First-principles data

H atom transfer from adsorbed CH$_2$C to the Si-terminated Mo$_3$Si(110) surface, leaving CHC* by optB88-vdW//rev-vdW-DF2 (remark: the same calculation in rev-vdW-DF2 missed its lab check) => activation energy from the adsorbed reactant 1.21 eV
the reaction Ti(NH2)F3* → Ti(NH)F3* + H* on N/Ti-terminated TiN(100) by optB88-vdW//rev-vdW-DF2 (remark: the same calculation in rev-vdW-DF2 missed its lab check) => activation energy from the adsorbed reactant 1.44 eV
bond scission of adsorbed COOH that gives COH* and O* on tungsten (110) by RPBE//rev-vdW-DF2 => activation energy from the adsorbed reactant 0.28 eV
bond scission of adsorbed CH$_2$C(O)CHC(CH)O that gives CH$_2$C(O)CHC(C)O* and H* on molybdenum (321) by rev-vdW-DF2 (remark: this method missed its lab check) => activation energy from the adsorbed reactant 0.30 eV